Simulation summary

CH2C(O)CH2O(ads) → CH2C(CH2)O(ads) + O(ads) on the Cu(111) surface was studied in RPBE//rev-vdW-DF2 (remark: not checked against measurements), where its reaction energy relative to isolated adsorbed species, without coadsorbate interactions equals 0.32 eV.
Within r²SCAN with semicore states, an In atom (bonded to 6 O at 2.10 to 2.40 Å) in non-crystalline In-Ga oxide of metal composition In:Ga = 1:1 (pristine, quenched model 4) (remark: such values missed their lab check, which had only other elements; a learned potential made the glass) is found to have an indium-115 quadrupolar coupling C_Q of 163 MHz.
The band of the Ta-O stretch of OH bonded to Ta (the higher in wavenumber of 2 such; 3 modes per cell) on amorphous Ta2O5 with 4.7 OH per nm² (1.3 nm² cell) was studied in r²SCAN+rVV10 (remark: one small patch, and a learned potential made the glass), where its average bond length for the stretching mode equals 1.901 Å, its bond-parallel Cartesian force constant k∥ between the two bonded atoms equals 22.9 eV/Å² and its contribution of the assigned motion to the band equals 75 %.
Within B3LYP-D4/C-PCM with no outer waters, the [Mn(C2H7NO)(H2O)4]2+ cation in aqueous media (octahedral, sextet, ligand bound by 1 alcohol OH and 1 amine N, protonated at coordinated alcohol O; ligand, in any protonation state: ethanolamine) is found to have a Mn–N(amine) bond length of 2.236 Å, a bond length from Mn to the ligand's alcohol OH of 2.249 Å, a distance from Mn to the nearest coordinated water oxygen of 2.210 Å and a Mn–H2O bond length (max) of 2.232 Å.